Compound & Space group & System & Method & Remark & Result & experiment \\
\hline
NbO$_5$Ta & P2/m, monoclinic & N on the O site (site 2 of 6), 1 in every 20 substituted & SevenNet-0 (machine-learned potential) & - & substitutional energy 4.7 eV & - \\
NbP (niobium monophosphide) & I4$_1$md, tetragonal & (110)-oriented surface, d$_{slab}$ = 8.2 Å & LAK & doubtful: it includes the strain energy of another functional's geometry & surface energy per unit area 2.0 J/m² & - \\
Zr2VW3Si3 & Amm2 & - & PET-OMat-S (machine-learned potential) & - & cell volume per atom 16 A^3/atom & - \\
BCsNa$_2$O$_3$ & - & (100) thin film, with a thickness of about 9 Å & DFT (r2SCAN) & - & E$_{vac}$ − E$_{CBM}$ 1.9 eV & - \\
Ag2PdO2 & Immm & (010) surface, 6.8 Å film & DFT (r2SCAN) & - & work function Φ 5.0 eV & - \\
Al$_4$AsSb$_3$ & P$\bar{4}$3m, cubic & Si on the Sb site, 1 in every 12 substituted & PET-OMAD-S (machine-learned potential) & - & substitutional energy 0.9 eV & - \\
Al$_3$AsPSb & Cm, monoclinic & - & MACE-MPA-0+D3(BJ) (machine-learned potential) & - & cell volume per atom 23 A^3/atom & - \\
InAlN2 & I-42d & neutral O interstitial, 32-atom cell & HSE06@PBE & - & calculated maximum gap around the Fermi energy 2.407 eV; calculated E$_{LUMO}$ − E$_{HOMO}$ 2.407 eV & Al0.5In0.5N (alloy, wurtzite, P63mc): optical gap = 2.56 eV (film, sputtered on sapphire, degenerate n-type 10^20-10^21 cm-3, Burstein-Moss shifted) \\
Ge$_9$Sn & R3m, rhombohedral & In on the Sn site, 1 in every 4 substituted & DFT (PBEsol) & - & a-axis length 4.063 Å; unit cell dimension c 50.24 Å; average distance from the impurity site to the 4 nearest atoms 2.572 Å; ΔV/V (per-atom volumes) -0.308 % & - \\
Hg$_2$Li$_3$Mg$_3$ & P$\bar{6}$m2, hexagonal & - & DFT (PBE) & doubtful & density of electronic states g(E) within roughly 0.4 eV on either side of the Fermi level 0.341 states/eV per atom & - \\
CaCl$_6$Rb$_2$Sn & R3, rhombohedral & Sr on the Rb site (site 1 of 2), 1 in every 6 substituted & DFT (PBEsol) & - & total magnetic moment per cell 1 μ_B; largest local spin magnetic moment μ$_{spin}$ 0.258 μ_B & - \\
CaCr$_4$S$_8$Zn & F$\bar{4}$3m, cubic & - & PET-OMat-S (machine-learned potential) & - & G$_H$ 19.42 GPa; Young's modulus (Voigt–Reuss–Hill average) 53.69 GPa; highest Γ-point phonon frequency of the simulation cell 388.4 cm-1; mixing enthalpy with respect to Fd$\bar{3}$m ZnCr$_2$S$_4$ and Fd$\bar{3}$m CaCr$_2$S$_4$ 18.35 meV atom⁻¹; Voigt-Reuss-Hill Poisson ratio ν$_{VRH}$ 0.382; polycrystalline longitudinal sound velocity 5.431 km s⁻¹ & - \\